DFT (r2SCAN) gives Nb3In (P4/mmm) a stiffness matrix element C33 of 193.9 GPa, a stiffness matrix element C44 of 67.51 GPa, a Voigt-Reuss-Hill Poisson ratio ν_VRH of 0.318, a longitudinal sound speed in the polycrystalline material of 5.170 km s⁻¹, a polycrystalline transverse sound velocity of 2.669 km s⁻¹ and a Debye temperature from elastic constants of 334.3 K.
DFT (r2SCAN) predicts that HfZn3Al3 (R-3m) has a stiffness matrix element C33 of 154.5 GPa, a stiffness matrix element C44 of 41.16 GPa, a Voigt-Reuss-Hill Poisson ratio ν_VRH of 0.241, a longitudinal sound speed in the polycrystalline material of 5.184 km s⁻¹, a polycrystalline transverse sound velocity of 3.028 km s⁻¹ and a Debye temperature from elastic constants of 382.4 K.
DFT (PBEsol) predicts that tetragonal Ir2PtNiAl4 intermetallic (P4mm) has a stiffness matrix element C33 of 246.3 GPa, a stiffness matrix element C44 of 117.9 GPa, a Voigt-Reuss-Hill Poisson ratio ν_VRH of 0.324, a longitudinal sound speed in the polycrystalline material of 5.298 km s⁻¹, a polycrystalline transverse sound velocity of 2.701 km s⁻¹ and a Debye temperature from elastic constants of 381.2 K.
DFT-LDA predicts that tetragonal Ge3Si2C (I-4m2) has a stiffness matrix element C33 of 192.0 GPa, a stiffness matrix element C44 of 87.46 GPa, a Voigt-Reuss-Hill Poisson ratio ν_VRH of 0.218, an estimated Vickers hardness (empirical correlation) of 11.17 GPa, a longitudinal sound speed in the polycrystalline material of 6.692 km s⁻¹ and a polycrystalline transverse sound velocity of 4.019 km s⁻¹.
DFT (PBEsol) predicts that Pt2Ga2Al (P-3m1) has a stiffness matrix element C33 of 285.3 GPa, a stiffness matrix element C44 of 51.57 GPa, a Voigt-Reuss-Hill Poisson ratio ν_VRH of 0.337, a longitudinal sound speed in the polycrystalline material of 4.520 km s⁻¹, a polycrystalline transverse sound velocity of 2.240 km s⁻¹ and a Debye temperature from elastic constants of 296.6 K.
DFT (PBEsol) predicts that SrRhGe3 (I4mm) has a stiffness matrix element C33 of 151.9 GPa, a stiffness matrix element C44 of 40.62 GPa, a Voigt-Reuss-Hill Poisson ratio ν_VRH of 0.304, a longitudinal sound speed in the polycrystalline material of 4.596 km s⁻¹, a polycrystalline transverse sound velocity of 2.439 km s⁻¹ and a Debye temperature from elastic constants of 300.3 K.
DFT (PBEsol) gives Sc3Pt2 (P-3m1) a stiffness matrix element C33 of 184.4 GPa, a stiffness matrix element C44 of 56.02 GPa, a Voigt-Reuss-Hill Poisson ratio ν_VRH of 0.322, a longitudinal sound speed in the polycrystalline material of 4.563 km s⁻¹, a polycrystalline transverse sound velocity of 2.338 km s⁻¹ and a Debye temperature from elastic constants of 288.0 K.
DFT (PBEsol) gives NiAgCu4Al2 (R3m) a stiffness matrix element C33 of 277.7 GPa, a stiffness matrix element C44 of 33.47 GPa, a Voigt-Reuss-Hill Poisson ratio ν_VRH of 0.400, a longitudinal sound speed in the polycrystalline material of 4.989 km s⁻¹, a polycrystalline transverse sound velocity of 2.036 km s⁻¹ and a Debye temperature from elastic constants of 295.6 K.